Calculated properties

[DFT-r2SCAN] orthorhombic PtCs2P2 (Cmcm), neutral vacancy on the phosphorus sublattice (VP), 30-atom cell, from the pure elements (remark: doubtful: a missing or small moment may come from starting with too little spin, or none): formation energy E_f = 1.95 eV
[DFT-r2SCAN] orthorhombic AlSc5N6 (Pmmm), neutral vacancy on the scandium sublattice (VSc) (site 1 of 3), 48-atom cell, from the pure elements: formation energy E_f = 10.09 eV
[DFT-PBEsol] orthorhombic Fe12B5Si (Immm), neutral vacancy on the iron sublattice (VFe) (3-fold site), 36-atom cell, from the pure elements (remark: doubtful: the run may have ended in a false, metastable or unconverged electronic or spin state): formation energy E_f = 2.07 eV
[DFT-r2SCAN] orthorhombic AlPdY (Pnma), neutral aluminum interstitial (Al_i), 24-atom cell, from the pure elements: formation energy E_f = 2.09 eV
[DFT (LDA)] tetragonal PbSr4Se5 (I4/m), neutral vacancy on the strontium sublattice (VSr), 30-atom cell, from the pure elements (remark: doubtful: it includes the strain energy of another functional's geometry): formation energy E_f = 6.69 eV
[DFT-r2SCAN] tetragonal In2Cu (I41/acd), neutral vacancy on the indium sublattice (VIn) (11-fold site), 24-atom cell, Cu-rich: formation energy E_f = 0.97 eV
[DFT-HSE06] orthorhombic Ti2BN (Cmcm), neutral boron-on-nitrogen antisite defect (BN), 32-atom cell, from the pure elements (remark: doubtful: it includes the strain energy of another functional's geometry): formation energy E_f = 2.28 eV
[BEEF-vdW] tetragonal Sc2AsSe (P4/mmm), neutral argon interstitial (Ar_i), 32-atom cell, from the pure elements (remark: doubtful: it includes the strain energy of another functional's geometry): formation energy E_f = 8.06 eV
[DFT-HSE06] monoclinic Ba4GeTeI2 (P2/m), neutral germanium-on-tellurium antisite defect (GeTe), 32-atom cell, from the pure elements (remark: doubtful: it includes the strain energy of another functional's geometry): formation energy E_f = 3.62 eV
[mBEEF] Y9In3O2 (P-3m1), neutral O vacancy, 28-atom cell, from the pure elements (remark: doubtful: it includes the strain energy of another functional's geometry): formation energy E_f = 6.58 eV
[r2SCAN+SOC] monoclinic GeSiCSn (Pm), neutral vacancy on the germanium sublattice (VGe) (next to 3 Si and 1 Sn), 32-atom cell, from the pure elements (remark: doubtful: it includes the strain energy of another functional's geometry): formation energy E_f = 1.85 eV
[DFT-PBEsol] cubic Pt6Mg2B (Fm-3m), neutral magnesium-on-platinum antisite defect (MgPt), 36-atom cell, from the pure elements: formation energy E_f = -0.76 eV
[PET-OMat-S (machine-learned potential)] tetragonal IrMnBaAs2 (I-4m2), neutral vacancy on the manganese sublattice (VMn), 25-atom cell, from the pure elements (remark: not the ground state): formation energy E_f = 0.55 eV
[r2SCAN+rVV10] HfSn2Pt2S10 (P3m1), neutral S-on-Pt antisite (site 2 of 2), 45-atom cell, from the pure elements: formation energy E_f = 2.88 eV
[DFT-HSE06] MnBi2Se4 (I41/amd), neutral H interstitial, 28-atom cell, from the pure elements (remark: doubtful: it includes the strain energy of another functional's geometry): formation energy E_f = 1.35 eV
[DFT-r2SCAN] monoclinic Ni3Pd4Co5 (Cm), neutral vacancy on the cobalt sublattice (VCo) (next to 6 Co, 5 Ni and 1 Pd), 36-atom cell, from the pure elements (remark: doubtful: it includes the strain energy of another functional's geometry): formation energy E_f = 1.35 eV